First-principles data

Crystal & Case & Method & Remark & Result \\
\hline
O vacancy decorated with SH near the interface of amorphous SiO$_2$ on amorphous InGaZnO$_4$ & 1.3 Å into the amorphous InGaZnO4 from interface 1 & HSE & one site in one model; the glass itself may hold the carrier; the passivant doesn't stay bonded at the defect; includes a wider rearrangement of the stack; an unsure charge correction; this method missed its lab check & (+6/+5) charge transition level above the VBM of amorphous InGaZnO$_4$ 0.47 eV; (+5/+1) charge transition level above the VBM of amorphous InGaZnO$_4$ 1.85 eV \\
N on O's site with added H near the interface of amorphous Al2O3 on amorphous InGaZnO4 & 0.2 Å into the amorphous InGaZnO4 from interface 1 & TASK & one site in one model; the passivant doesn't stay bonded at the defect; includes a wider rearrangement of the stack; an unsure charge correction; its depth differs with its charge; the same calculation in HSE06 missed its lab check & (+6/+5) charge transition level above the VBM of amorphous InGaZnO$_4$ 1.06 eV \\